Q: What does r²SCAN+rVV10 shifted to the HSE06 gap give for C14H20O6 (P-1)?
A: The E_onset (direct absorption, α = 1/μm) is 4.58 eV, the computed absorption onset relative to the band gap is 0.11 eV, the E_onset (direct absorption, α = 10/μm) is 4.88 eV, the direct optical absorption coefficient α at λ = 589 nm is 0.00 per μm and the photovoltaic efficiency limit of a 0.5 μm film from direct optical transitions is 0.0 %.

Task: estimate the r²SCAN+rVV10 shifted to the HSE06 gap result for monoclinic barium lanthanum sulfide Ba9La2S12 (C2/m).
Answer: E_onset (direct absorption, α = 1/μm) 3.31 eV, computed absorption onset relative to the band gap 0.16 eV, E_onset (direct absorption, α = 10/μm) 3.50 eV, direct optical absorption coefficient α at λ = 589 nm 0.00 per μm and photovoltaic efficiency limit of a 0.5 μm film from direct optical transitions 2.0 %

Task: estimate the r²SCAN shifted to the HSE06 gap result for orthorhombic InMg2PN4 (Pmn2_1).
Answer: E_onset (direct absorption, α = 1/μm) 4.01 eV, computed absorption onset relative to the band gap 0.80 eV, E_onset (direct absorption, α = 10/μm) 4.70 eV, direct optical absorption coefficient α at λ = 589 nm 0.00 per μm and photovoltaic efficiency limit of a 0.5 μm film from direct optical transitions 0.1 %

Task: estimate the r²SCAN shifted to the HSE06 gap result for monoclinic Cu3Mg3As4O16 (P2_1/c).
Answer: E_onset (direct absorption, α = 1/μm) 3.82 eV, computed absorption onset relative to the band gap 0.14 eV, E_onset (direct absorption, α = 10/μm) 3.96 eV, direct optical absorption coefficient α at λ = 589 nm 0.00 per μm and photovoltaic efficiency limit of a 0.5 μm film from direct optical transitions 0.2 %